amorphous Ga2O3, O atom (bonded to 3 Ga; 2.72 Å from the defect) at an O vacancy with one H 2.5 Å away (charge -1; as H on metal; the missing O was bonded to 3 Ga; the metals nearest to the vacant site are Ga at 1.1 Å, Ga at 1.6 Å, Ga at 2.5 Å, Ga at 3.1 Å and Ga at 3.4 Å); LAK on r2SCAN geometries (remark: such values missed their lab check; a learned potential made the glass; metals trap two of the electrons); ¹⁷O QCC (C_Q) 6.09 MHz
amorphous In-Zn oxide (In:Zn = 2:1), O atom (bonded to 4 In; 3.58 Å from the defect) at interstitial H (charge +1; as a hydroxyl; nearest metals In at 2.5 Å, In at 2.6 Å, Zn at 2.7 Å, In at 2.8 Å and Zn at 2.9 Å); LAK on r2SCAN geometries (remark: such values missed their lab check; a learned potential made the glass); ¹⁷O QCC (C_Q) 2.16 MHz
a-GaZnO (Ga:Zn = 1:5), O atom (bonded to 4 Zn; 3.82 Å from the defect) at an O vacancy (charge +2; the missing O was bonded to 4 Zn; nearest metals Zn at 2.1 Å, Zn at 2.6 Å, Zn at 2.7 Å, Zn at 2.8 Å and Zn at 3.4 Å); r2SCAN (remark: such values missed their lab check; a learned potential made the glass); ¹⁷O QCC (C_Q) -2.88 MHz; asymmetry η_Q of the quadrupole coupling tensor 0.86
amorphous InGaZnO4 (cooled at 3 K/ps), O atom (bonded to 2 In and 1 Zn; to 3 In and 1 Zn without the defect; 3.92 Å from the defect) at an O vacancy (charge +2; the missing O was bonded to 2 In and 1 Ga; nearest metals In at 2.0 Å, Ga at 2.1 Å, Ga at 2.5 Å, In at 2.7 Å and Ga at 3.3 Å); LAK on r2SCAN geometries (remark: such values missed their lab check; a learned potential made the glass; the sign means little, as η is near 1); ¹⁷O QCC (C_Q) -3.14 MHz